First-principles data

* LiTlBr4 in P21/c, No. 14: HSE06 calculated VBM–CBM gap 2.70 eV
* Cs2CuVS4 in Fddd, No. 70: the study of doping limits (r²SCAN+rVV10, against HSE06's band edges) n-type Fermi-level pinning position below the conduction band edge -0.45 eV
* Ba31CaTi7SiN32 in P1, No. 1: r²SCANh energy relative to competing phases 59 meV atom⁻¹
* LaPd3S4 in Pm-3n, No. 223: r2SCAN K0 108 GPa
* PdPt2Cu in Cmmm, (110) surface: r2SCAN γ_surf 1.64 J/m^2
* Al2Nb3SeI13 in P1: r²SCAN+rVV10 volume per atom 37.2 Å³/atom
* Pt2Sb3Te in Pc: r²SCAN+rVV10 calculated VBM–CBM gap 0.00 eV
* LiBa2Sn in Pnma, No. 62: r2SCAN largest atomic magnetic moment 0.06 μB, saturation magnetization 0.00 T, absolute spin polarisation at the Fermi level 0.00 %, energy by which FM order is favored over the best competing order -36 meV per magnetic atom